| Crystal | Case | Theory | Remark | Result |
|---|---|---|---|---|
| *CH3NC(CH3)NCH → *CH3NC(CH3)NC + *H over Ru(0001) | - | harmonic transition-state theory on optB88-vdW//rev-vdW-DF2 | the same calculation in rev-vdW-DF2 missed its lab check on barriers | log10 of the forward rate constant in s⁻¹ (200 °C) 7.4; log10 of the forward rate constant in s⁻¹ (300 °C) 8.4; log10 of the forward rate constant in s⁻¹ (400 °C) 9.1; log10 of the backward rate constant in s⁻¹ (300 °C, per site at unit coverages) 7.2 |
| elementary step COH* + * → OH* + C* on Ir(111) | - | harmonic transition-state theory on r2SCAN+rVV10//rev-vdW-DF2 | the same calculation in rev-vdW-DF2 missed its lab check on barriers | log10 of the forward rate constant in s⁻¹ (200 °C) -5.3; log10 of the forward rate constant in s⁻¹ (300 °C) -2.2; log10 of the forward rate constant in s⁻¹ (400 °C) 0.0; log10 of the backward rate constant in s⁻¹ (300 °C, per site at unit coverages) 4.2 |
| reaction Rh(Cp)* → Rh* + (Cp)* on Rh(211) | - | harmonic transition-state theory on r2SCAN+rVV10//rev-vdW-DF2 | the same calculation in rev-vdW-DF2 missed its lab check on barriers; the slab's lower magnetic state isn't used | log10 of the forward rate constant in s⁻¹ (200 °C) 7.9; log10 of the forward rate constant in s⁻¹ (300 °C) 8.7; log10 of the forward rate constant in s⁻¹ (400 °C) 9.3; log10 of the backward rate constant in s⁻¹ (300 °C, per site at unit coverages) 9.8 |
| the reaction Mo(acac)2* + H* → Mo(acac)* + Hacac* on Mo(321) | Hacac: acetylacetone (enol), acac: acetylacetonate | harmonic transition-state theory on r2SCAN+rVV10//rev-vdW-DF2 | the same calculation in rev-vdW-DF2 missed its lab check on barriers; a much lower path may exist; DFT didn't follow the whole path | log10 of the forward rate constant in s⁻¹ (200 °C, per site at unit coverages) -13.5; log10 of the forward rate constant in s⁻¹ (300 °C, per site at unit coverages) -8.5; log10 of the forward rate constant in s⁻¹ (400 °C, per site at unit coverages) -5.0; log10 of the backward rate constant in s⁻¹ (300 °C, per site at unit coverages) -4.5 |